A pair made of manganese at the gallium position and lithium at the gallium position in gallium nitride (charge +1, spin 1/2, about Cs symmetry, nucleus: Ga with 4 N at 1.92 to 1.96 Å, 6.12 Å from the atom with the most spin, mean of 2 alike) was studied in HSE06 (remark: the ground state is unsure; may not be the lowest state of this charge; may be spin-contaminated), where its ⁶⁹Ga quadrupole coupling constant equals 15.4 MHz, its quadrupolar asymmetry parameter η_Q equals 0.35, its site spin magnetisation (Voronoi-cell integration) equals 0.006 electrons, its integrated s spin density inside the atomic PAW sphere equals 0.005 electrons, its spin-up minus spin-down p occupation in the atom's PAW sphere equals 0.011 electrons and its N_d↑ − N_d↓ in the atom's PAW sphere equals -0.008 electrons.